Simulation summary

r2SCAN+rVV10 gives NbCl5 adsorbed on Si(100)-(2×1), with one H on each dimer atom (coverage 0.85 per nm², intact) a net Bader charge on the adsorbate of -0.14 e and a vacuum level shift on adsorption of 0.34 eV.